{"formula": "OH/H2O-terminated GaN(0001) (3:1, one ligand on every top Ga) after HCl adsorption at 3.8 nm⁻²", "case": "1.05 nm² cell", "xc": "r2SCAN+rVV10", "remark": "a rebuilt layer, which a real surface needn't reach; the polar slab has an unscreened field; the starting surface has a lower form", "mean Bader charge (added Cl bonded to 1 Ga) [e]": -0.60, "mean Cl-Ga bond length (added Cl bonded to 1 Ga) [Å]": 2.159}
{"formula": "(0001)-oriented α-Al2O3 with its surface hydroxylated to 15.3 bridging OH per nm²", "case": "F atom (bonded to O of the surface) of reacted F2 (split into F (on O) and HF (with H from the slab, with no bond to the surface)), coverage 0.73 per nm²", "xc": "r2SCAN+rVV10", "remark": "other products may be lower", "bond length F-O (to the surface) [Å]": 1.45, "height above the adsorbate-free surface's top heavy atom [Å]": 1.3}